Crystal & Space group & Case & Functional & Remark & Result \\
\hline
ScCrC$_{2}$ (11$\bar{2}$0) & P6$_{3}$/mmc & 8.1 Å thick layer & DFT (PBE) & doubtful & surface energy γ 2.6 J/m2 \\
Au$_{4}$PbBi & I$\bar{4}$m2 & Sn$_{Bi}$ defect, -0.8% (001) epitaxial strain, dopant fraction 1/4 & DFT (LDA) & doubtful: it includes the strain energy of another functional's geometry & substitution energy 0.1 eV \\